Task: estimate the ωB97M-V without VV10//ωB97X-D3(BJ) result for gaseous AlBr3(OMe2) (name: tribromo(dimethyl ether)aluminium).
Answer: dipole moment 6.31 D

Task: estimate the ωB97X-D3(BJ) result for gaseous Ru(C2H5)(dmbd)I(CO)2 (dmbd: 2,3-dimethylbutadiene).
Answer: dipole moment 6.76 D

Q: What does ωB97M-V without VV10//ωB97X-D3(BJ) give for gaseous Sn(SH) (name: (sulfanyl)tin)?
A: The dipole moment is 1.54 D.

Task: estimate the ωB97M-V without VV10//ωB97X-D3(BJ) result for gaseous SiH(OH)3 (name: trihydroxysilane).
Answer: dipole moment 1.58 D

Task: estimate the rev-vdW-DF2 result for gaseous ZnC10H20N2S4, the monomer of Zn2(S2CNEt2)4 (from the crystal with space group P21/c, 2 formula units per primitive cell).
Answer: dipole moment 0.00 D and lowest harmonic wavenumber 18 cm-1

Task: estimate the PBE0-D3(BJ) result for gaseous Ta(NtBu)Br3.
Answer: dipole moment 2.13 D, HOMO energy -7.75 eV, calculated HOMO-LUMO gap 5.52 eV, zero-point energy 339.2 kJ/mol, standard entropy at 298 K 509 J/(mol K) and harmonic wavenumber of the strongest infrared band 1343 cm-1

Task: estimate the ωB97X-D3(BJ) result for gaseous Mo(OSiH3)(OH)F4.
Answer: dipole moment 2.24 D

Task: estimate the ωB97M-V without VV10//ωB97X-D3(BJ) result for gaseous SiH2(NHMe2) (name: (dimethylamine)dihydridosilicon).
Answer: dipole moment 5.29 D

Task: estimate the scalar-relativistic r²SCAN result for a two-atom system of uncharged Ne and Ti in free space (lowest electronic state found, positive when Ti carries the partial positive charge).
Answer: dipole moment (1.5 Å apart) -1.88 D, dipole moment (1.6 Å apart) -1.82 D, dipole moment (1.8 Å apart) -2.40 D, dipole moment (2 Å apart) -1.87 D, dipole moment (2.2 Å apart) -1.46 D and dipole moment (2.4 Å apart) -1.13 D

Q: What does ωB97M-V without VV10//ωB97X-D3(BJ) give for gaseous InCl(OH) (name: chloro(hydroxo)indium)?
A: The dipole moment is 3.66 D.

Task: estimate the PBE0-D3(BJ) result for gaseous SeMe(SH).
Answer: dipole moment 1.70 D, HOMO energy -6.67 eV, calculated HOMO-LUMO gap 5.54 eV, zero-point energy 123.3 kJ/mol, standard entropy at 298 K 316 J/(mol K) and harmonic wavenumber of the strongest infrared band 312 cm-1

Q: What does PBE0-D3(BJ) give for gaseous SbH?
A: The dipole moment is 0.19 D, the HOMO energy is -6.46 eV, the calculated HOMO-LUMO gap is 3.59 eV, the zero-point energy is 11.6 kJ/mol, the standard entropy at 298 K is 212 J/(mol K) and the harmonic wavenumber of the strongest infrared band is 1936 cm-1.

Task: estimate the PBE0-D3(BJ) result for gaseous Ru(EtCp)(dmpd) (dmpd: 2,4-dimethylpentadienyl).
Answer: dipole moment 0.98 D, HOMO energy -5.67 eV, calculated HOMO-LUMO gap 5.46 eV, zero-point energy 794.5 kJ/mol and standard entropy at 298 K 512 J/(mol K)

Q: What does ωB97M-V without VV10//ωB97X-D3(BJ) give for gaseous Mo(PhEt)(CO) (name: carbonyl(ethylbenzene)molybdenum)?
A: The dipole moment is 2.51 D.

Q: What does scalar-relativistic r²SCAN give for a two-atom system of uncharged Ba and Au in free space (lowest electronic state found, positive when Au carries the partial positive charge)?
A: The dipole moment (1.5 Å apart) is -7.30 D, the dipole moment (1.6 Å apart) is -7.54 D, the dipole moment (1.8 Å apart) is -7.91 D, the dipole moment (2 Å apart) is -0.55 D, the dipole moment (2.2 Å apart) is -0.99 D and the dipole moment (2.4 Å apart) is -1.63 D.

Task: estimate the PBE0-D3(BJ) result for gaseous S(OH).
Answer: dipole moment 1.66 D, HOMO energy -6.82 eV, calculated HOMO-LUMO gap 3.31 eV, zero-point energy 35.1 kJ/mol, standard entropy at 298 K 240 J/(mol K) and harmonic wavenumber of the strongest infrared band 3808 cm-1